C5H5NO3S (space group P21/c), at 2 GPa
functional: HSE06+D3(BJ)
electron effective mass m*: 1.77 m_0

trigonal SnPt2S3Se3 (space group P3m1), (0001)-plane biaxial strain: -0.8%
functional: rVV10
remark: doubtful: the gap is so narrow that the bands may be inverted
electron effective mass m*: 0.47 m_0

orthorhombic silver gallate (AgGaO2) (space group Pna2_1), (100)-plane biaxial strain: +1%
functional: rSCAN
electron effective mass m*: 0.22 m_0

wurtzite-kesterite Ag2ZnSiS4
functional: LDA
electron effective mass m*: 0.19 m_0

trigonal YGeTaO6 (space group P312), (0001)-plane biaxial strain: -1%
functional: r²SCAN
electron effective mass m*: 0.71 m_0

NbCl5 (space group P63/mmc)
functional: r2SCAN+D3(BJ)
remark: doubtful
electron effective mass m*: 3.72 m_0

monoclinic Cu2CdSiS2Se2 (space group C2), under +2.25% shear between [100] and [010]
functional: r2SCAN+D4+SOC
electron effective mass m*: 0.16 m_0

trigonal InAlPAs (space group P3m1)
functional: r²SCAN
electron effective mass m*: 0.13 m_0